Calculated properties

Within DFT (r2SCAN), ordered In0.8Al0.2As [Imm2] is found to have a volumetric mass density of 5.248 g/cm^3, a mean NN distance of 2.568 angstrom, a unit-cell parameter a of 4.254 angstrom, a cell parameter along the b axis of 21.29 angstrom, a unit-cell edge length c of 6.016 angstrom and a mean distance between the aluminum site and the 4 closest atoms of 2.486 angstrom.
Ag2CdSiSe4 [I-42m] (+1% axial strain along [001] at fixed cross-section) was studied in rMS-RPBEl, where its E(ε) − E(0) equals 0.364 meV atom⁻¹ and its uniaxial stress (tension positive) equals 0.588 GPa.